Computed values

harmonic transition-state theory on optB88-vdW//rev-vdW-DF2 predicts that the bond-breaking step that turns adsorbed CH3N(C)CH2CH2N(C)CH3 into adsorbed CH3N(C)CH2CH2N(C)CH2 plus hydrogen adatom on Al/Co-terminated CoAl(110) (remark: the same calculation in rev-vdW-DF2 missed its lab check on barriers) has a log10 k_fwd (s⁻¹) at 200 °C of -0.4, a log10 k_fwd (s⁻¹) at 300 °C of 1.9, a log10 k_fwd (s⁻¹) at 400 °C of 3.6 and a log10 of the site-normalized backward rate constant in s⁻¹ at unit coverages, 300 °C of 4.5. rev-vdW-DF2 predicts that an ordered monolayer of the thiol C18H38S (R-SH → RS* + H*, R = octadecyl, H* on a surface anion) on clean (10-10) facet of AlN (remark: this kind of calculation missed its lab check) has a grafting density giving the lowest per-molecule energy (of 2.59, 3.24 and 4.32) of 2.59 molecules/nm². r2SCAN+rVV10 predicts that an inhibitor layer of (dimethylamino)trimethylsilane (bound by SiMe3(NMe2) + H* → SiC3H9* + C2H7N) on amorphous WO3 with 4.1 OH per nm² (a model of tungsten's native oxide) (1.46 nm² cell, 0.7 molecules per nm²) (remark: one patch of a glass that a learned potential made; sensitive to the site) has a mean Si-O bond length to the surface of 1.69 Å, a mean Q_Bader of a molecule's largest adsorbed fragment of 0.91 e and an inhibitor-induced change in the dipole moment of the cell, relative to the uninhibited surface, positive if its positive end points away from the surface of 0.34 e Å. r²SCAN gives antipolar orthorhombic (Pbca) ZrO2 with Ga on 12.5% of the cation sites and compensating vacancies on 3.12% of the O sites (stress-free, one quasi-random Zr28Ga4O62 cell) (remark: not checked against measurements; the polar phase is strongly distorted) an energy difference from the polar Pca2_1 phase, E − E(Pca2_1) of 33.6 meV per formula unit. r2SCAN+rVV10 predicts that the etch step (*Si)3SiH + Cl2(g) → (*Si)3SiCl + HCl(g) (Cl2 replacing H) on Si(111), with one H on each top Si atom (1.15 nm² cell) has a ΔZPE of activation from the adsorbed state of -0.05 eV, a ΔZPE of the transition state relative to the separated reactants of -0.04 eV, a zero-point energy contribution to the adsorption energy prior to reaction of 0.01 eV and a ZPVE correction to ΔE_rxn (separated products relative to separated reactants) of -0.02 eV. RPBE on r2SCAN+rVV10 geometries gives one Ni atom on free-standing monolayer h-BN with a single B vacancy, at 2% biaxial tension (remark: the same calculation in r2SCAN+rVV10 missed its lab check) an E_bind at the most favourable binding site, free-atom reference, positive when bound of 7.23 eV, a saddle-point energy for passing through, measured from the free-atom limit of -6.40 eV, an energy change from an adatom on the pristine sheet to the most stable site of -6.66 eV and a ΔE_TS for passing through the sheet (ref. adatom on pristine sheet) of -5.84 eV. PBE0-D3(BJ)//ωB97X-D3(BJ) gives the reaction MoBr2(CO)4(g) → MoBr(CO)4(g) + Br(g) (remark: not checked against measurements) a 0 K bond dissociation energy of 2.54 eV. HSE06 predicts that Al_Si in α-quartz SiO2 (space group P3221) (charge 0, spin 1/2, about C1 symmetry, nucleus: Si with 4 O at 1.59 to 1.67 Å, 1.67 Å from the atom with the most spin) (remark: HSE06, which gave the structure, may spread the hole too far; the isotropic part lacks core polarization) has a Fermi-contact hyperfine coupling a for silicon-29 of 30.1 MHz and a b(²⁹Si) (A∥ = a + 2b) of -0.81 MHz. r2SCAN+rVV10 gives antipolar orthorhombic (Pbca) HfO2 with uncompensated vacancies on 4.69% of the O sites (stress-free, Hf32O61 cell) (remark: not checked against measurements) an energy difference from the polar Pca2_1 phase, E − E(Pca2_1) of -19.7 meV per formula unit. DD-r2SCAN gives Ir_Si in β-Si3N4 (space group P63/m) (M_tot = 0 μ_B at q = +1, M_tot = 1 μ_B at q = 0) (remark: such values missed their lab check) a photon energy of vertical emission on electron capture at charge +1, if radiative of 4.09 eV, a vertical photoionization energy for electron emission from charge state 0 of 5.67 eV, a vertical transition energy for radiative hole capture, initial charge state 0 of 1.28 eV and a vertical valence-band-to-defect transition energy, initial charge +1 of 2.87 eV. HSE06 on r2SCAN geometries predicts that Sc-doped β-Ga2O3 (C2/m, 4.17% of Ga sites substituted, 1.6×10²¹ cm⁻³) (neutral dopant in a periodic supercell, site coordinated by 6 O, undoped r2SCAN lattice parameters, C_s site symmetry, without SOC) (remark: this method missed its lab check) has a calculated ΔE_g on doping (host-like band edges) of 0.155 eV. r2SCAN+rVV10 predicts that Pt3 cluster adsorbed on monolayer WS2 (without surface reaction) (remark: this method missed its lab check) has an energy of the heaped or upright form less the flat-lying form of -0.67 eV. r2SCAN+rVV10//rev-vdW-DF2 predicts that the ring opening of cyclic C6* to a C6* chain on the Mo(110) surface (chain-C6: a chain of bare carbon atoms, ring-C6: a ring of bare carbon atoms) (remark: not checked against measurements) has a ΔE_rxn (species adsorbed separately) of -1.27 eV. ωB97M-V//ωB97X-D3(BJ) predicts that the gas-phase dissociation RhCp(OH2) → Rh(OH2) + Cp (remark: not checked against measurements; a ground state's spin is unsure) has a 0 K bond dissociation energy of 3.29 eV. r²SCAN gives an O atom (bonded to 2 In and 1 Zn; 3.44 Å from the defect) at interstitial H (charge +1; as a hydroxyl; nearest metals In at 2.6 Å, In at 2.6 Å, In at 2.7 Å, In at 2.8 Å and In at 2.8 Å) in amorphous indium-zinc oxide (1:1 In:Zn) (remark: not checked against measurements; a learned potential made the glass; includes a lasting rearrangement of the glass; without the cell's charged background, about 0.2 eV higher per unit of positive charge; with the core hole its sign may differ) an initial-state O 1s core-level binding energy shift relative to the O average in the defect-free film of -0.08 eV and a defect-induced initial-state shift in the O 1s binding energy of the same atom of 0.01 eV. r2SCAN+rVV10 gives the etch step *WOF3 + *F → WOF4(g) (the W is an adatom, and takes F from the terrace) on (110) surface of tungsten carrying 3.5 F per nm² on the terrace (1.13 nm² surface cell) a zero-point correction to the activation barrier of -0.01 eV and a zero-point contribution to ΔE_rxn to the separated products of 0.00 eV.